Within DFT (PBE), C14 Laves phase Fe2Ta is found to have a density of states within about 0.4 eV of the Fermi energy of 1.401 states/eV per atom, a largest local spin magnetic moment μ_spin of 0.000 μB and a spin polarisation near the Fermi level of -9.36 %.

Within DFT (PBE), TaNb2TiSi4 (Pmm2) is found to have a density of states within about 0.4 eV of the Fermi energy of 0.495 states/eV per atom.

Within RPBE, a neutral Se-on-S antisite (Se_S) in PdSeS (P21/c) (24-atom simulation cell) is found to have a density of states within about 0.4 eV of the Fermi energy of 0.220 states/eV per atom.

Within optB88-vdW, As incorporated on the S sublattice (As_S) (site 3 of 3) in WNbS3Se (P3m1) (16.7% As-doped) (remark: doubtful) is found to have a density of states within about 0.4 eV of the Fermi energy of 0.583 states/eV per atom.